Computed values

Q: What does r²SCAN+rVV10 give for a freestanding HfO₂ membrane with (001) faces and 4 cation layers, derived from the tetragonal P42/nmc polymorph (indexed on a 3.6 × 3.6 × 5.2 Å cell, with 2 × (O replaced by 2 F) on each face per 25 Å² cell) (remark: not checked against measurements; the film left that phase as it relaxed, and what it became depends on the search)?
A: The percentage change from bulk in the separation of cation layers 1 and 2 (labelled from the surface inwards, mean of upper and lower faces) is -1.1 % and the percentage change from bulk in the separation of cation layers 2 and 3 (labelled from the surface inwards, mean of upper and lower faces) is -2.1 %.

Q: What does r²SCAN+rVV10 on r²SCAN geometries give for amorphous Y₂Si₂O₇ with one added Ru atom (charge 0, mean over cells' lowest sites) (remark: not checked against measurements; a learned potential made the glass)?
A: The solution energy relative to bulk Ru is 3.81 eV and the formation energy with μ_Ru set to the energy of an isolated Ru atom is -2.86 eV.